First-principles data

| formula | case | theory | remark | result |
|---|---|---|---|---|
| amorphous phase of Ta₂O₅ | reaction Ta-O + H2S → Ta-SH + H-O of one molecule with one Ta-O bond, one bond chosen as representative, 2.02 Å long, coordination 6 O at the attacked Ta and 2 Ta at the leaving O, angle at that O 167° | transition-state theory on r²SCAN+rVV10 | not checked against measurements; a learned potential made the glass; other bonds change too; may be several orders of magnitude too high; the search is unsure in glasses with a metal; the attacked bond doesn't fully break; no tunnelling or back reaction | log10 of the rate per bond in s⁻¹ (in equilibrium with the gas at 1 bar, 25 °C) -38.4 |
| amorphous phase of La₂Si₂O₇ | reaction La-O + H2 → La-H + H-O of one molecule with one La-O bond, attack at the La of one LaO8 unit, on a typical 2.53 Å bond whose leaving O is shared by 4 La at 93°, 103° and 111° to it | transition-state theory on r²SCAN+rVV10 | not checked against measurements; a learned potential made the glass; other bonds change too; the search is unsure in glasses with a metal; counted from a lower form of the glass; no tunnelling or back reaction | log10 of the rate per bond in s⁻¹ (in equilibrium with the gas at 1 bar, 400 °C) -9.9; log10 of the rate per bond in s⁻¹ (in equilibrium with the gas at 1 bar, 900 °C) -2.9 |